{"compound": "fcc Au", "system": "(111) surface plane, 11.8 Å thick", "method": "EAM (force field)", "surface energy γ [J/m2]": 1.20, "observed": "Au (Fm-3m): mean surface energy 1.35 J/m² (solid-vapor interface)"}
{"compound": "MoN", "space_group": "I4/mmm", "system": "(101) surface, 8.3 Å film", "method": "PBE", "surface energy γ [J/m2]": 1.89}